{"formula": "Mg2PN3", "sg": "#36", "case": "+0.5% uniaxial strain along [001]", "xc": "SCAN+rVV10", "strain-induced change in total energy [meV per atom]": 0.094, "uniaxial stress σ (positive in tension) [GPa]": 0.781}